First-principles data

At the LAK on r2SCAN geometries level, an H atom (neighbours Zn at 1.73 Å (which has 4 O); nearest O at 2.42 and 2.46 Å) with the most spin in its sphere at interstitial H (charge 0; as H on metal; nearest metals Zn at 1.7 Å, Zn at 2.7 Å, Zn at 2.8 Å, Ga at 2.9 Å and Zn at 3.0 Å) in InGaZnO4 in the amorphous state (remark: a learned potential made the glass; this form is never the stable one in HSE06) shows a s-channel spin population in the atom's projector augmented-wave sphere of 0.270 electrons.